NaSrHg₂ (P4/nmm, no. 129) by r²SCAN, for the best-conducting or the mean polarisation => energy of the lowest plasmon for the best-conducting or the mean polarisation 6.78 eV
KSrBi2O6 (I-42m) by r²SCAN => volume 15.0 Å³/atom